Calculated properties

According to r²SCAN, MoSc2Si2 (space group Immm) has a bulk modulus B of 126 GPa.
According to r2SCAN+rVV10, NH4Cd2ClF4 (space group Pnma) has a net magnetic moment μ of 0.00 μB per atom.
At the r2SCAN+D4 level, TiHf5Te4 (space group Cmmm) shows a V/N of 24.8 Å³ per atom.
At the HSE level, Ti8Sn15TeO48 (space group Cm) shows a net magnetic moment μ of 0.00 μB per atom.
According to r2SCAN+rVV10, CsRb3Cd4Cl12 (space group Pm) has a crystal density of 3.80 g/cm3, a formation energy with respect to competing phases of 13 meV/atom and a cohesive energy per atom of 3.02 eV per atom.
According to HSE, SmAgTe2 (space group P3m1) (remark: 4f levels left out) has a theoretical E_gap of 1.60 eV.
According to GGA-PBEsol, GaNi3Zr2 (space group P63/mmc) has a net magnetic moment μ of 0.00 μB per atom.
At the HSE level, Ga12Ni23CoSb12 (space group C2/m) shows a theoretical E_gap of 0.00 eV.
According to r2SCAN+rVV10, Ca4TeS3 (space group P21/m) has a rigidity modulus of 38 GPa and a Young's modulus of 94 GPa.
At the HSE level, In2LiK5NHS5 (space group P1) shows a theoretical E_gap of 3.32 eV.
According to r²SCAN, the (010) surface of CrB-type CaSi (space group Cmcm) (remark: on (010), nearest to Ca and Si) has a r2SCAN activation energy for NH3 dissociation from the gas phase of 0.11 eV, an activation barrier Ea for NH3(ads) dissociation calculated with the r2SCAN functional of 0.80 eV, a transition-state energy ETS for dissociative adsorption of NH3 (r²SCAN) of 0.11 eV and a dissociative chemisorption energy of NH3 with fragments on neighbouring sites at the r²SCAN level of -0.57 eV.
According to the study of adsorption in BEEF-vdW (on RPBE's structures), the (100) face of Zn2Be (space group P4/mmm) (slab: large) has a standard deviation of the chlorine adsorption energy over the BEEF-vdW ensemble of 0.13 eV, a σ(E_ads) of OH from the BEEF-vdW ensemble of 0.24 eV and a BEEF-vdW ensemble uncertainty in the adsorption energy difference between Cl and OH of 0.22 eV.